We ran r²SCAN on Hf2ZrIrAu2Ga3 (space group Amm2) and found that its mean Bader charge (Hf) is 1.78 e, its mean Bader charge (Zr) is 1.72 e, its mean Bader charge (Ir) is -1.86 e, its mean Bader charge (Au) is -2.00 e and its mean Bader charge (Ga) is 0.19 e.
We ran r²SCAN on Sc$_{4}$Co$_{2}$Rh (space group R$\bar{3}$m) and found that its mean Bader charge (Sc) is 1.38 e, its mean Bader charge (Co) is -1.86 e and its mean Bader charge (Rh) is -1.80 e.